Crystal & Space group & System & Functional & Remark & Result \\
\hline
crystalline GaAlAs2 (P-4m2) with 3.4×10²⁰ cm⁻³ of Zn impurities at 3.12% Ga-site occupancy & - & ordered alloy, neutral dopants in a periodic supercell, undoped r2SCAN lattice parameters, without SOC & TASK on r²SCAN geometries & not checked against measurements & relative band velocity at EF (doped/undoped, with the dopant-array band-folding correction) 0.96; spectral weight of the unfolded band at the Fermi surface 92 %; Zn contribution to the band at the Fermi level 2.2 %; contribution of the replaced host atom to the band at the Fermi surface before doping 0.4 % \\
amorphous multicomponent oxide with In, Ga and Zn cations in a mole ratio of 1:1:2 & - & O atom (neighbours Ga at 1.80 Å (which has 4 O), Ga at 1.87 Å (4 O), In at 2.13 Å (6 O); 2.96 Å from the defect) at an O vacancy holding one H (charge +1; as H on metal; the missing O was bonded to 1 Ga and 3 Zn; nearest metals Zn at 1.8 Å, Zn at 1.8 Å, Zn at 2.2 Å, Ga at 2.7 Å and Zn at 3.3 Å) & LAK ΔSCF on r²SCAN geometries & not checked against measurements; a learned potential made the glass; without the cell's charged background, about 0.2 eV higher per unit of positive charge & O 1s XPS binding energy shift vs. the mean over O atoms in the defect-free film 0.93 eV \\
initially clean anatase TiO2(001) after substitution of 5.5 O atoms per nm², each by 2 Br & - & reaction O(surface) + Br2(g) → 2 Br(surface) + 1/2 O2(g), lateral cell area of 1.28 nm² & RPBE//r²SCAN+rVV10 & not checked against measurements; a rebuilt layer, which a real surface needn't reach; the starting surface has a lower form & cumulative average reaction energy up to this coverage, starting from zero 0.53 eV \\
quartz (O2Si) & P3221 & defect pair of arsenic at the silicon position and tin at the silicon position, charge 0, spin 1/2, about C1 symmetry, nucleus: O with 1 As at 1.74 Å and 1 Sn at 1.93 Å, 1.74 Å from the atom with the most spin & DFT-HSE06 & this charge is never the stable one & ¹⁷O A-tensor eigenvalue of smallest magnitude -5.94 MHz; ¹⁷O A-tensor eigenvalue of intermediate magnitude -6.65 MHz; ¹⁷O principal hyperfine coupling constant (largest in magnitude) -22.8 MHz; core-polarization contribution to the ¹⁷O isotropic hyperfine coupling constant 3.73 MHz \\
Cu(100) with subsurface interstitial B & - & areal boron concentration 1.7 nm⁻², lowest-energy configuration with the atom in the first 2.15 Å below the surface & rev-vdW-DF2 & a host atom moved far off its site; metastable, as a structure with a displaced host atom lies lower & frequency ν of the softest of the three localized B modes with the host held fixed 328 cm⁻¹; wavenumber ν̃ of the second highest of three localised boron vibrations in a static lattice 417 cm⁻¹; frozen-host frequency of the hardest of the three vibrational modes of the boron atom 597 cm⁻¹ \\
reaction RuO(cymene)* → RuO* + cymene* on Ru(10-11) & - & cymene: p-cymene & harmonic transition-state theory on rev-vdW-DF2 & this method missed its lab check on barriers; the barrier may be far too high, as the path may not begin at the reactant's lowest pose & log₁₀(k_−1/s⁻¹), reverse step, per site with θ = 1 for each reacting adsorbate, T = 300 °C 3.5 \\
amorphous multicomponent oxide with In, Ga and Zn cations in a mole ratio of 5:1:3 & - & O atom (bonded to 2 In and 2 Zn; 3.41 Å from the defect) at an O vacancy (charge +2; the missing O was bonded to 2 In and 2 Zn; nearest metals Zn at 1.8 Å, Zn at 2.0 Å, In at 2.4 Å, In at 2.4 Å and Ga at 3.1 Å) & HSE06 on r²SCAN geometries & such values missed their lab check; a learned potential made the glass; includes a lasting rearrangement of the glass & C_Q(¹⁷O) -2.35 MHz \\
monoclinic ZrO2(010) between TiN(001) electrodes with 5.5 more O per nm² & - & N atom (bonded to 4 Ti at 1.94 to 2.29 Å and 1 La at 2.40 Å; bonded to the added La; 0.3 Å into the electrode from the electrode's outer plane) at La on Ti's site (0.6 Å outside the electrode's outer plane) in a stack & r²SCAN ΔSCF & atoms' shifts narrowly missed their lab check; one small model of the interface & N 1s core-electron binding energy (CEBE) from the Fermi level, with one-line calibration to experiment 396.02 eV; N 1s BE shift vs. the mean BE inside the defect-free electrode -1.16 eV \\
clean Ir(111) & - & band of the bend of IrH bonded to 9 Ir (the higher in wavenumber of 2 such; one mode per cell) at the reacting site after the step H2O → OH* + H* (H2O dissociates at a bond to H), lateral cell size 1.0 nm² & DFT-PBEsol & such values missed their lab check in r2SCAN+rVV10; the product may have lower forms & harm. freq. 521 cm⁻¹ \\
NTa2 & P-31m & migration of the sulfur interstitial, S on the N site with that N atom displaced, fastest direction, in the (001) plane, 1 bar S2, dilute limit, no compound formation & r²SCAN + harmonic transition-state theory & not checked against measurements; the lowest interstitial has a host atom off its site, which may take a high barrier to reach; in the undisturbed crystal it would dissolve less, bind to vacancies more strongly and perhaps move faster; one saddle of the network is mostly a move of host atoms, with an assumed prefactor; reaching this path from the most stable site may cost more & log10 permeability in atoms/(m·s) at 100 °C -35.9; log10 permeability in atoms/(m·s) at 400 °C -12.3; log10 permeability in atoms/(m·s) at 800 °C -1.3 \\
amorphous ternary oxide containing indium and zinc in a mole ratio of 2 to 1 & - & O atom (bonded to 4 In at 2.08 to 2.19 Å), quenched, defect-free, sample ID 8 & r²SCAN with semicore states & such values missed their lab check; a learned potential made the glass & C_Q(¹⁷O) -2.34 MHz \\
(0001) facet of LaF3 & - & ligand transfer F* + AlCl(CH3)2 → CH3* + AlFCl(CH3), which hands CH3 to a top La atom (originally bonded to 9 F; already with 2 CH3 in place of as many F), lateral cell area of 1.33 nm² & ωB97M-V//r²SCAN+rVV10 & not checked against measurements; the ligand ends on another atom & E_rxn, isolated reactants to isolated products 1.00 eV; reaction energy of the product desorption step 2.00 eV \\
amorphous ternary oxide containing indium and gallium in a mole ratio of 1 to 5 & - & Ga atom (bonded to 5 O at 1.89 to 2.29 Å), quenched, defect-free, sample ID 8 & LAK on r²SCAN geometries & such values missed their lab check; a learned potential made the glass & ⁷¹Ga quadrupole coupling constant (C_Q) -14.6 MHz \\
pristine monoclinic ZrO2(-111) & - & C atom (bonded to H, N and 2 C; one of 2 alike) of intact adsorbed SiH3(NiPr2), adsorbate coverage of 0.75 per nm² & HSE06 ΔSCF on r²SCAN+rVV10 geometries & its lab check passed, but had no case like this & binding energy Eb of the carbon 1s level with respect to the vacuum level of the surface without adsorbates (calibrated to one measured line) 290.31 eV \\
gaseous Zn(tBu) & - & name: (tert-butyl)zinc & G0W0@ωB97X-D3(BJ)//ωB97X-D3(BJ) & not checked against measurements & ionization energy of occupied level 13, counted from the highest, degenerate levels grouped 17.9 eV; ionization energy of occupied level 14, counted from the highest, degenerate levels grouped 22.2 eV; ionization energy of occupied level 15, counted from the highest, degenerate levels grouped 25.1 eV \\
(Sc, W):ZrO2, antipolar orthorhombic Pbca, Sc/(all cations) = 6.25%, W/(all cations) = 3.12% & - & stress-free, Zr29Sc2WO64 SQS supercell, one configuration & DFT-PBEsol & not checked against measurements & energy above the polar orthorhombic phase (Pca2_1) -9.5 meV per formula unit \\
wurtzite ZnO & P63mc & Mo on Zn's site, charge +3, 1 unpaired electron, no free-carrier scattering, 1e20 defects/cm³, 300 K, relaxation-time approximation & r²SCAN + T-matrix and Boltzmann transport & this method missed its lab check on dopants that give free carriers; the defect's scattering is probably a little low; leaves out scattering by the defect's spin or reorientation & phonon frequency at 50% cumulative lattice thermal conductivity 2.1 THz; phonon mean free path at 50% cumulative thermal conductivity 40 nm \\
H-terminated diamond(001)-(2×1) & - & neutral S atom on C's site, 1.01 nm² slab cell & HSE06-D3(BJ)//r²SCAN+rVV10 & r2SCAN+rVV10 missed its lab check; a carrier lies partly on the slab's underside; its electronic state is in doubt; the dopant has lost some of that site's bonds & layer-9-to-layer-2 segregation energy, negative values favour segregation -5.21 eV; segregation energy from the ninth to the third atomic layer (under a dimer row), negative if favourable -1.41 eV \\
zinc-blende AsGa & F-43m & defect pair of carbon at the arsenic position and tellurium at the arsenic position, charge 0, Cs symmetry, local vibrational mode: the 2nd highest of 3 & RPBE at r²SCAN's lattice & - & harmonic vibrational frequency (64-site supercell, single k-point) 574 cm⁻¹ \\
hydroxylated α-Al2O3 (0001) facet with bridge-bonded OH at a surface concentration of 15.3/nm² & - & C atom (in a molecule with no bond to the surface; bonded to 3 H and C; one of 6 alike) of intact adsorbed Ir(acac)3, adsorbate coverage of 0.73 per nm² & r²SCAN on r²SCAN+rVV10 geometries & - & net Bader charge of the carbon atom in the ground state -0.06 e; Q_Bader of C (final state, incl. core-hole charge) -1.16 e; Bader electron gain ΔN of the adsorbate in response to core ionization (overestimates the transferred charge) 0.06; range of initial-state C 1s core-level shifts among like atoms (max − min) 0.27 eV \\
additional O atom in a-Mo36Si18N46 & - & in one cell, at the highest saddle of the easiest endless path, with nearby atoms Mo 1.91, Mo 1.98, Mo 2.03, Mo 2.04 Å away & DFT-r2SCAN & a learned potential made the glass & Bader atomic charge q(O) -1.18 e; approximate partial atomic volume of oxygen 13.9 Å³; change in the cell's magnetic moment on adding O 0.71 μB; maximum atomic displacement in the host (occurring for N) 0.78 Å \\
wurtzite AlN & P63mc & vanadium at the aluminum position, charge +1, spin 1/2, about Cs symmetry, nucleus: Al with 4 N at 1.88 to 1.93 Å, 3.13 Å from the atom with the most spin, mean of 2 alike & DFT-HSE06 & sensitive to the k-mesh; the isotropic part lacks core polarization & aluminum-27 A-tensor principal value closest to zero 8.20 MHz; ²⁷Al principal hyperfine constant Aii (middle in magnitude) 8.89 MHz; ²⁷Al principal hyperfine constant Aii (largest in magnitude) 12.1 MHz \\
polar orthorhombic (Pca21) HfO2 with La on 6.25% of the cation sites and compensating vacancies on 1.56% of the O sites & - & (111) film at +2% biaxial strain, one quasi-random Hf30La2O63 cell, uniform polarization reversal with the polar and spacer layers swapping roles & DFT-r2SCAN & not checked against measurements; another path to the same state is lower & polarization switching barrier 41.5 meV per formula unit \\
monoclinic HfO2 & P21/c & defect pair of tin at the hafnium position and yttrium at the hafnium position, charge 0, spin 1/2, about C1 symmetry, nucleus: O with 3 Hf at 2.04 to 2.13 Å, 2.77 Å from the atom with the most spin & DFT-HSE06 & - & Np↑ − Np↓ in the atom's PAW sphere 0.020 electrons \\
ligand-exchange pathway from Si(CH2CH3)3(CH3) + Zn(C2H5)2 to Si(CH2CH3)4 + Zn(C2H5)(CH3) in the gas phase & - & - & transition-state theory with Eckart tunneling on ωB97M-V//ωB97X-D3(BJ) & not checked against measurements & log10 of the fraction of collisions leading to reaction at 100 °C (high-pressure limit) -36.7; log10 of the fraction of collisions leading to reaction at 200 °C (high-pressure limit) -30.6; log10 of the fraction of collisions leading to reaction at 300 °C (high-pressure limit) -26.6; log10 of the fraction of collisions leading to reaction at 400 °C (high-pressure limit) -23.7 \\
amorphous InGaZnO4 with 6.9 OH per nm² & - & band of the Si-O stretch of O bonded to Ga and Si (mixed with the Ga-O stretch of O bonded to Ga and Si; one mode per cell) at the reacting site before the step O-H* + O-SiH2(NHtBu)* → (O)2SiH2* + tBuNH2 (earlier: SiH2(NHtBu)2 binds at O-H and loses NHtBu as tBuNH2), 1.2 nm² cell & DFT-PBEsol & not checked against measurements; one small patch, and a learned potential made the glass; rough, from few k-points & in-plane IR intensity per cell (x + y) 470 km/mol \\
Nb in place of Hf at the 180° domain wall on (100) in polar orthorhombic (Pca21) HfO2 & - & with the tetragonal pattern reversed and the polar layers in register, charge +1, defect at (0, 0, 0) of the non-polar parent's cell, one defect per 51 Å² of wall, wall moving with oxygen crossing the cation plane & r²SCAN+rVV10 & not checked against measurements; uncorrected for its images' field, which can attract the wall & activation energy of the single wall step that crosses the defect, taken in the easier direction 0.137 eV; energy barrier for the domain wall to step through the defect in the harder direction 0.197 eV; overall DW propagation barrier across the defect site (easier direction) 0.190 eV; Ea for domain-wall motion past the defect (overall, hard direction) 0.197 eV \\
gaseous TaCl4(OtBu) & - & name: (tert-butoxo)tetrachlorotantalum & G0W0@ωB97X-D3(BJ)//ωB97X-D3(BJ) & not checked against measurements & ionization energy of occupied level 7, counted from the highest, degenerate levels grouped 12.5 eV; ionization energy of occupied level 8, counted from the highest, degenerate levels grouped 13.1 eV; ionization energy of occupied level 9, counted from the highest, degenerate levels grouped 13.2 eV; ionization energy of occupied level 10, counted from the highest, degenerate levels grouped 13.5 eV; ionization energy of occupied level 11, counted from the highest, degenerate levels grouped 13.7 eV; ionization energy of occupied level 12, counted from the highest, degenerate levels grouped 13.9 eV \\
bixbyite (Ia-3) In2O3 with a hydroxylated (111) face carrying bridging OH at an areal density of 3.4 nm⁻² & - & Ga atom (in CH4GaO; bonded to O and C, and to 2 O of the surface) of the adsorbed product of the step O-GaMe2* + H2O → O-GaMe(OH)* + CH4 (earlier: GaMe3 binds at O-H and loses Me as CH4), adsorbate coverage of 0.56 per nm² & PBEsol ΔSCF on r²SCAN+rVV10 geometries & not checked against measurements; the product may have lower forms & Ga 2p3/2 BE shift vs. Ga with 3 C neighbors in gaseous Me3Ga -1.60 eV \\
surface reaction CH2CN_ads → CHCN_ads + H_ads on CoSi2(110), Co/Si termination & - & - & optB88-vdW//rev-vdW-DF2 & not checked against measurements & reaction energy with each species adsorbed separately 0.36 eV \\
NH2/NH-terminated β-Si3N4(0001) (6.0 and 6.0 nm⁻², respectively) & - & reaction N-H* + SiH3Me → N-SiH2Me* + H2 (first ligand exchange), periodic cell with a 1.50 nm² cross section & transition-state theory on HSE06-D3(BJ)//r²SCAN+rVV10 with a CCSD(T) cluster correction & r2SCAN+rVV10 missed its lab check on barriers & log10 of the number of barrier crossings per second per free site from the gas at 1 Torr and 100 °C -14.5; log10 of the number of barrier crossings per second per free site from the gas at 1 Torr and 200 °C -11.0; log10 of the number of barrier crossings per second per free site from the gas at 1 Torr and 300 °C -8.8; log10 of the number of barrier crossings per second per free site from the gas at 1 Torr and 400 °C -7.1; log10(k/s⁻¹) from the adsorbed state at 100 °C -8.8; log10(k/s⁻¹) from the adsorbed state at 200 °C -4.6 \\
5-atom rhenium nucleus on the clean ZrN(100) surface & - & most stable configuration found, no reaction with the surface & DFT-PBEsol & the same calculation in r2SCAN+rVV10 missed its lab check & island binding energy per atom with respect to well-separated adatoms (> 0 if bound) 1.89 eV; ΔE for detaching one adatom to infinite separation on the surface 2.64 eV; excess energy per atom relative to the bulk metal 2.07 eV; energy released per atom on forming the adsorbed cluster from free gas-phase atoms (positive if exothermic) 6.71 eV; fragmentation energy, N → 3 + 2 atoms, both fragments adsorbed 4.22 eV \\